Simulation summary

Ni$_{12}$VSb$_{3}$ (space group P4/mmm)
functional: r2SCAN meta-GGA
Sb 5p orbital occupancy per atom: 3.6
occupied Sb 5p band center relative to the Fermi level: -5.46 eV

Sn$_{2}$K$_{2}$RbBr$_{7}$ (space group Imm2)
functional: r2SCAN+rVV10
Rb 4p orbital occupancy per atom: 6.0
centre of gravity of the occupied Rb 4p states with respect to the top of the valence band: -10.77 eV
K 3p orbital occupancy per atom: 6.0
centre of gravity of the occupied K 3p states with respect to the top of the valence band: -13.01 eV
Sn 5s orbital occupancy per atom: 1.9
centre of gravity of the occupied Sn 5s states with respect to the top of the valence band: -5.44 eV

AlZnScGe$_{2}$ (space group P3m1)
functional: r2SCAN meta-GGA
Sc 3d orbital occupancy per atom: 1.8
occupied Sc 3d band center relative to the Fermi level: -2.63 eV
Zn 3d orbital occupancy per atom: 9.9
occupied Zn 3d band center relative to the Fermi level: -7.96 eV
Al 3p orbital occupancy per atom: 2.0
occupied Al 3p band center relative to the Fermi level: -5.25 eV

BaPt2Au (space group R-3m)
functional: r2SCAN meta-GGA
Ba 5p orbital occupancy per atom: 6.0
occupied Ba 5p band center relative to the Fermi level: -13.82 eV
Pt 5d orbital occupancy per atom: 9.2
occupied Pt 5d band center relative to the Fermi level: -2.89 eV
Au 5d orbital occupancy per atom: 9.7
occupied Au 5d band center relative to the Fermi level: -4.59 eV

BaSr2Cu (space group Pnna)
functional: r2SCAN meta-GGA
Ba 5p orbital occupancy per atom: 6.0
occupied Ba 5p band center relative to the Fermi level: -14.56 eV
Cu 3d orbital occupancy per atom: 9.9
occupied Cu 3d band center relative to the Fermi level: -3.05 eV

C$_{6}$HCl$_{4}$NO$_{2}$ (space group P$\bar{1}$)
functional: r2SCAN+rVV10
C 2p orbital occupancy per atom: 2.4
centre of gravity of the occupied C 2p states with respect to the top of the valence band: -5.23 eV
H 1s orbital occupancy per atom: 0.6
centre of gravity of the occupied H 1s states with respect to the top of the valence band: -5.68 eV
O 2p orbital occupancy per atom: 4.3
centre of gravity of the occupied O 2p states with respect to the top of the valence band: -4.12 eV

LaAg2ZnF8 (space group P-1)
functional: r2SCAN meta-GGA
Zn 3d orbital occupancy per atom: 9.9
occupied Zn 3d band center relative to the Fermi level: -4.50 eV
F 2p orbital occupancy per atom: 5.6
occupied F 2p band center relative to the Fermi level: -3.91 eV

ThCe$_{3}$K$_{3}$Se$_{8}$ (space group R$\bar{3}$m)
functional: r2SCAN+rVV10
K 3p orbital occupancy per atom: 6.0
centre of gravity of the occupied K 3p states with respect to the top of the valence band: -14.31 eV
Ce 5d orbital occupancy per atom: 1.7
Ce 4f orbital occupancy per atom: 1.2
centre of gravity of the occupied Ce 4f states with respect to the top of the valence band: -0.24 eV
Th 6d orbital occupancy per atom: 2.3

MnZn$_{4}$S$_{5}$ (space group Cm)
functional: r2SCAN meta-GGA
Zn 3d orbital occupancy per atom: 10
centre of gravity of the occupied Zn 3d states with respect to the top of the valence band: -6.32 eV
Mn 3d orbital occupancy per atom: 5.3
centre of gravity of the occupied Mn 3d states with respect to the top of the valence band: -2.24 eV
S 3p orbital occupancy per atom: 5.2
centre of gravity of the occupied S 3p states with respect to the top of the valence band: -2.79 eV

CrNaP$_{2}$S$_{7}$ (space group C2)
functional: r2SCAN meta-GGA
Cr 3d orbital occupancy per atom: 4.7
centre of gravity of the occupied Cr 3d states with respect to the top of the valence band: -1.77 eV
P 3p orbital occupancy per atom: 2.8
S 3p orbital occupancy per atom: 4.6
centre of gravity of the occupied S 3p states with respect to the top of the valence band: -2.53 eV

NiRb$_{2}$Br$_{2}$Cl$_{4}$ (space group I4/mmm)
functional: r2SCAN+U+rVV10
Rb 4p orbital occupancy per atom: 6.0
centre of gravity of the occupied Rb 4p states with respect to the top of the valence band: -8.92 eV
Ni 3d orbital occupancy per atom: 8.3
centre of gravity of the occupied Ni 3d states with respect to the top of the valence band: -3.71 eV
Br 4p orbital occupancy per atom: 5.4
centre of gravity of the occupied Br 4p states with respect to the top of the valence band: -1.50 eV

C$_{4}$H$_{16}$Cl$_{2}$N$_{8}$NiS$_{4}$ (space group I4)
functional: r2SCAN+rVV10
Ni 3d orbital occupancy per atom: 8.4
centre of gravity of the occupied Ni 3d states with respect to the top of the valence band: -2.07 eV
C 2p orbital occupancy per atom: 1.9
centre of gravity of the occupied C 2p states with respect to the top of the valence band: -6.74 eV
N 2p orbital occupancy per atom: 4.1
centre of gravity of the occupied N 2p states with respect to the top of the valence band: -6.55 eV

Au$_{3}$Mg$_{2}$Y$_{3}$ (space group P6$_{3}$/mcm)
functional: r2SCAN meta-GGA
Y 4d orbital occupancy per atom: 2.2
occupied Y 4d band center relative to the Fermi level: -2.14 eV
Au 5d orbital occupancy per atom: 9.6
occupied Au 5d band center relative to the Fermi level: -5.17 eV

Ga$_{9}$Co$_{2}$Ca$_{3}$ (space group Immm)
functional: r2SCAN meta-GGA
Co 3d orbital occupancy per atom: 7.9
occupied Co 3d band center relative to the Fermi level: -1.98 eV
Ga 4s orbital occupancy per atom: 1.1
occupied Ga 4s band center relative to the Fermi level: -6.76 eV
Ga 4p orbital occupancy per atom: 2.4
occupied Ga 4p band center relative to the Fermi level: -3.23 eV

PdYP (space group Pnma)
functional: r2SCAN meta-GGA
Y 4d orbital occupancy per atom: 2.1
occupied Y 4d band center relative to the Fermi level: -3.43 eV
Pd 4d orbital occupancy per atom: 9.3
occupied Pd 4d band center relative to the Fermi level: -3.71 eV
P 3p orbital occupancy per atom: 3.9
occupied P 3p band center relative to the Fermi level: -4.01 eV

NiTi$_{3}$O (space group Cmcm)
functional: r2SCAN meta-GGA
Ti 3d orbital occupancy per atom: 2.9
occupied Ti 3d band center relative to the Fermi level: -2.01 eV
Ni 3d orbital occupancy per atom: 8.8
occupied Ni 3d band center relative to the Fermi level: -2.74 eV
O 2p orbital occupancy per atom: 4.9
occupied O 2p band center relative to the Fermi level: -7.70 eV